formula  symmetry  system  theory  quadrupole coupling eQVzz/h of ⁶⁷Zn [MHz]  field-gradient asymmetry η  net spin on the atom (in its Voronoi cell) [electrons]  net s spin on the atom (in its PAW sphere) [electrons]  net p spin on the atom (in its PAW sphere) [electrons]  net d spin on the atom (in its PAW sphere) [electrons]
wurtzite zinc(II) oxide  #186  Cu–N complex (CuZn–NO), charge 0, spin 1, about C1 symmetry, nucleus: Zn with 3 O at 1.96 Å and 1 N at 2.06 Å, 3.16 Å from the atom with the most spin  HSE06  16.8  0.25  0.059  0.003  0.027  0.030